Calculated properties

1. Ag1 S2 Y1 (P-421m): MS1 (remark: doubtful: it includes the strain energy of another functional's geometry) formation energy -1.4 eV per atom
2. K2CdGeSe2S2 (C2): HSE06 hybrid DFT (remark: doubtful) me* 0.52 m_e
3. SiAsS (P-1): r2SCAN+D3(BJ) me* 0.65 m_e
4. Al8 Au4 Ca1 Si1 (P4mm), substitutional Pt impurity at the Au site (Pt(Au)) (site 4 of 4), substitution level 1/8: r2SCAN+SOC density of states within about 0.4 eV of the Fermi energy 0.272 states/eV per atom
5. PtCu3 (C2/m), neutral Cu vacancy (site 3 of 3), 32-atom cell: r2SCAN meta-GGA density of states within about 0.4 eV of the Fermi energy 0.325 states/eV per atom
6. Ga2 In2 S3 Se3 (R3), neutral Cu interstitial defect (Cu(i)), 40-site supercell: HSE06 hybrid DFT computed widest DOS gap near the Fermi level EF 0.622 eV, computed energy separation between the highest filled and lowest empty states 0.000 eV
7. Sb2 Se2 Te1 (R-3m), substitutional vanadium impurity at the Sb site, substitution level 1/14: r2SCAN+rVV10 (remark: doubtful) substitution energy -1.3 eV
8. Br3 Cu2 Hg1 I1 (P1), neutral Cu monovacancy (V(Cu)) (site 1 of 2), 35 atoms per supercell, pure elements as reference: r2SCAN meta-GGA energy of formation 0.0 eV
9. ordered PtS0.2Se1.8 (P3m1), neutral Se monovacancy (V(Se)) (site 2 of 9), 60-site supercell: rVV10 density of states within about 0.4 eV of the Fermi energy 0.299 states/eV per atom
10. β-SrCN2 (R-3m), substitutional Ge impurity at the N site (Ge(N)), substitution level 1/16: r2SCAN meta-GGA lattice parameter a 4.060 Å, lattice parameter c 15.19 Å, avg. dopant–NN distance 1.799 Å, relative variation of the volume per atom 5.083 %
11. CsRbSn4Br10 (I422): r2SCAN meta-GGA volume per atom 35 Å³ per atom
12. Ag2In2STe2Se (C2): HSE06 hybrid DFT mean Te–neighbor distance (4 nearest neighbors) 2.790 Å, mean Se–neighbor distance (4 nearest neighbors) 2.682 Å